Simulation summary

r2SCAN+rVV10 predicts that the etch step (*O)(*Si)(*SiH)SiH + HCl(g) → (*O)(*SiH)SiHCl + *SiH (HCl breaking the Si-Si back bond; O inserted in one of its back bonds) on Si(100)-(2×1), with one H on each dimer atom (1.18 nm² cell) has a zero-point correction to the activation barrier (from the adsorbed state) of -0.01 eV, a zero-point correction to the transition-state energy (relative to the separated reactants) of 0.02 eV, a zero-point correction to the adsorption energy before reaction of 0.03 eV and a zero-point correction to the reaction energy (from the separated reactants to the product) of 0.07 eV.